monoclinic Na3Co3Ge2O10 [Cm], NSP calculation | DFT (r2SCAN) | bulk modulus 114 GPa
Ti4O5 [I4/m] | DFT-PBE | bulk modulus 201 GPa